Calculations on F at the Σ13(431)[1̄11] symmetric tilt GB in bcc Mo (interstitial, 3.95 solute atoms/nm²) with DFT (r2SCAN) yield a shortest F-Mo contact of 2.18 Å, a shortest F-F contact of 2.73 Å, a q_Bader(F solute) of -0.80 e and an expansion normal to the boundary relative to the clean boundary of 0.26 Å.